Simulation summary

Cu2MgInS4 (space group I-42m) was studied in r2SCAN, where its magnetic moment at the Cu site equals 0.14 μB and its magnetic moment at the S site equals 0.04 μB.
MnTi2Te6 (space group C2/m) was studied in r²SCAN+rVV10, where its magnetic moment at the Mn site equals 3.65 μB and its magnetic moment at the Ti site equals 0.17 μB.